Simulation summary

Hf2S3 [R-3], neutral Hf vacancy (VHf) (site 1 of 3), supercell of 30 atoms, under sulfur-rich conditions by PBEsol (remark: doubtful: it relaxed to a cell whose proportions differ from the given one's by over 8%) -> energy of formation -2.41 eV
NbFe2 [Fd-3m], neutral Nb vacancy (VNb), supercell of 24 atoms, under iron-rich conditions by HSE06 (remark: doubtful: it includes the strain energy of another functional's geometry) -> energy of formation 3.32 eV
Ti3FePd12 [P-6m2], neutral B interstitial, 48-atom cell, from the pure elements by PET-OMat-S (machine-learned potential) -> energy of formation 0.26 eV
V6AuSi [Pm-3], neutral Si-on-Au antisite, 32-atom cell, from the pure elements by r2SCAN -> energy of formation -1.88 eV
TiTaCo2 [P4/mmm], neutral Co vacancy (VCo), 32-atom supercell, elemental reference states by r2SCAN+rVV10 -> energy of formation 1.53 eV
Y2TiPd9 [P4/mmm], neutral Pd-on-Y antisite, 24-atom cell, from the pure elements by HSE06 (remark: doubtful: it includes the strain energy of another functional's geometry) -> energy of formation 3.89 eV
WMoCuAl9 [P312], neutral Al vacancy (VAl) (site 1 of 4), 36-atom supercell, elemental reference states by PBEsol -> energy of formation 1.93 eV
RhAuCu14 [Amm2], neutral Cu vacancy (site 7 of 7), 48-atom cell, from the pure elements by SG4 (remark: doubtful: it includes the strain energy of another functional's geometry) -> energy of formation 1.39 eV
La2Au3AgAl4 [P-4m2], neutral Ag antisite on the Au site (AgAu) (5-fold site), 30-atom supercell, elemental reference states by HSE06 (remark: doubtful: it includes the strain energy of another functional's geometry) -> energy of formation 1.26 eV
Zr7C2N5 [C2/m], neutral N antisite on the C site (NC), 42-atom supercell, elemental reference states by PET-OMat-S (machine-learned potential) -> energy of formation -1.84 eV
HfSn3S7Se [R3m], neutral Sn self-interstitial (Sn_i), 24-atom supercell, elemental reference states by PBEsol -> energy of formation -0.63 eV
Ir2Ni3Cu3Al8 [P4mm], neutral Cu vacancy (VCu) (next to 8 Al, 5 Cu and 1 Ni), 32-atom supercell, elemental reference states by r2SCAN -> energy of formation 0.61 eV
Cd5Zn2STe6 [P1], neutral S interstitial, 28-atom cell, from the pure elements by r2SCAN+rVV10 (remark: doubtful: it includes the strain energy of another functional's geometry) -> energy of formation 0.68 eV
ordered In0.125Ga0.875Se0.625S0.375 [P3m1], neutral S vacancy (VS) (site 2 of 3), 48-atom supercell, elemental reference states by SevenNet-0 (machine-learned potential) (remark: doubtful: it includes the strain energy of another functional's geometry) -> energy of formation 1.26 eV
Hf3Zr3TaN8 [R-3m], neutral Hf vacancy, 30-atom cell, from the pure elements by r2SCAN+SOC (remark: doubtful: it includes the strain energy of another functional's geometry) -> energy of formation 3.81 eV
HfSeTe [C2/m], neutral H at an interstitial site (H_i), 36-atom supercell, elemental reference states by rVV10 -> energy of formation 0.91 eV
Hf3Nb4C2N5 [Cm], neutral N vacancy (site 3 of 5), 42-atom cell, from the pure elements by OFR2 (remark: doubtful: it includes the strain energy of another functional's geometry) -> energy of formation 3.27 eV
Sc4As3Se [Cmmm], neutral Se vacancy, 32-atom cell, from the pure elements by SG4 (remark: doubtful: it includes the strain energy of another functional's geometry) -> energy of formation 4.11 eV
In6AlP5Sb2 [P1], neutral In vacancy (VIn) (site 1 of 6), 28-atom supercell, elemental reference states by PBEsol -> energy of formation 2.35 eV
In7P4Sb3 [P1], neutral Sb-on-P antisite (site 4 of 4), 28-atom cell, from the pure elements by PBEsol -> energy of formation 0.36 eV
ordered Ga0.75Al0.25P0.375As0.625 [Pm], neutral As antisite on the Al site (AsAl) (site 1 of 2), 32-atom supercell, elemental reference states by r2SCAN -> energy of formation 2.93 eV
TiAgCuAl9 [P4mm], neutral Al vacancy (VAl) (next to 8 Al, 2 Cu and 2 Ti), 24-atom supercell, elemental reference states by mBEEF (remark: doubtful: it includes the strain energy of another functional's geometry) -> energy of formation 1.23 eV
Rb2SeF4Br2 [I4/mmm], neutral Br vacancy (VBr), 36-atom supercell, elemental reference states by HSE06 -> energy of formation 1.20 eV
Sr2Pt4PdGa3 [P-4m2], neutral Pt vacancy (site 3 of 3), 30-atom cell, from the pure elements by AM05 (remark: doubtful: it includes the strain energy of another functional's geometry) -> energy of formation 0.93 eV
ZnNbF6 [P312], neutral H at an interstitial site (H_i), 24-atom supercell, elemental reference states by r2SCAN+D3(BJ) -> energy of formation 0.33 eV
ScIn2AlN4 [P3m1], neutral Sc-on-In antisite (site 1 of 2), 32-atom cell, from the pure elements by PBEsol -> energy of formation -3.46 eV
Zr6N2O [Pnnm], neutral N vacancy (VN), 36-atom supercell, elemental reference states by r2SCAN -> energy of formation 3.84 eV
Zr5AlSb3 [P63/mcm], neutral Sb antisite on the Al site (SbAl), 36-atom supercell, elemental reference states by r2SCAN+SOC (remark: doubtful: it includes the strain energy of another functional's geometry) -> energy of formation 0.01 eV
YScSe2 [P4/mmm], neutral Sc antisite on the Se site (ScSe) (next to 4 Sc and 2 Y), 32-atom supercell, elemental reference states by LDA (remark: doubtful: it includes the strain energy of another functional's geometry) -> energy of formation 4.98 eV
ordered W0.5Mo1.5N [P-4m2], neutral N self-interstitial (N_i), 24-atom supercell, elemental reference states by r2SCAN -> energy of formation -0.47 eV
Ge5Si7 [P-4m2], neutral Ge self-interstitial (Ge_i), supercell of 48 atoms, under germanium-rich conditions by r2SCAN -> energy of formation 4.38 eV
NiCu2Al [Cm], neutral Cu vacancy (VCu) (next to 3 Al and 9 Cu), 36-atom supercell, elemental reference states by r2SCAN+rVV10 -> energy of formation 1.30 eV